With Boltzmann equation in r²SCAN+U, we obtain for Cu<sub>3</sub>ZnV<sub>4</sub>O<sub>14</sub> [P1, triclinic] (temperature: 100) (remark: without scattering by spins) a r2SCAN+U BTE lattice thermal conductivity κ<sub>lat</sub> at 100 K, averaged over x, y and z of 3.70 W/m-K.